Computed values

Within GGA-PBEsol, SrGaGeH (space group P3m1) is found to have an elastic constant C13 of 22.61 GPa, an elastic constant C33 of 64.84 GPa, an elastic constant C44 of 42.26 GPa, a polycrystalline Poisson's ratio ν (Hill average) of 0.180, a vL (polycrystal) of 4.590 km s⁻¹ and a transverse wave speed cT in a polycrystalline solid of 2.869 km s⁻¹.

Within GGA-PBE, zhangpeishanite (BaFCl) is found to have a directional harmonic mean hole mass ⟨1/mh*⟩⁻¹ of 1.658 mₑ.